Computed values

When Ba1 O4 Pd1 Sr1 (space group I4mm, No. 107) is calculated with r²SCAN, the reflectivity for light of wavelength 450 nm is 20 %, the reflectivity for light of wavelength 550 nm is 14 %, the reflectivity for light of wavelength 633 nm is 32 % and the reflectivity for light of wavelength 650 nm is 34 %.
We ran r²SCAN on Fe2 Ge2 Sc1 (space group I4/mmm, No. 139) and found that its reflectivity for light of wavelength 450 nm is 43 %, its reflectivity for light of wavelength 550 nm is 48 %, its reflectivity for light of wavelength 633 nm is 54 % and its reflectivity for light of wavelength 650 nm is 54 %.
When PaHCl (space group R-3m) is calculated with r2SCAN+rVV10, the reflectivity for light of wavelength 450 nm is 33 %, the reflectivity for light of wavelength 550 nm is 34 %, the reflectivity for light of wavelength 633 nm is 43 % and the reflectivity for light of wavelength 650 nm is 45 %.
We ran r²SCAN on A15 V₃Au (space group Pm3̄n, No. 223) and found that its reflectivity for light of wavelength 450 nm is 59 %, its reflectivity for light of wavelength 550 nm is 62 %, its reflectivity for light of wavelength 633 nm is 61 % and its reflectivity for light of wavelength 650 nm is 61 %.